First-principles data

LaMoMnSi2 (I-4m2, tetragonal) by r2SCAN -> mean imaginary part of the interband dielectric function from 800 to 2500 nm 30
PdTi3Te6 (R-3, rhombohedral) by r2SCAN -> mean imaginary part of the interband dielectric function from 800 to 2500 nm 24
Y2NbMnSi2 (P-4m2, tetragonal) by r2SCAN -> mean imaginary part of the interband dielectric function from 800 to 2500 nm 30
Ba2GaAsN (P21/m, monoclinic) by r2SCAN+rVV10 -> mean imaginary part of the interband dielectric function from 800 to 2500 nm 5.0
CaAu8Zn4 (I4/mmm, tetragonal) by r2SCAN -> mean imaginary part of the interband dielectric function from 800 to 2500 nm 52
TiNb2Ge6 (C222) by r2SCAN -> mean imaginary part of the interband dielectric function from 800 to 2500 nm 27
Th2ScAl3 (P63/mmc, hexagonal) by r2SCAN -> mean imaginary part of the interband dielectric function from 800 to 2500 nm 60
TiCoPdSn (I-4m2) by r2SCAN -> mean imaginary part of the interband dielectric function from 800 to 2500 nm 29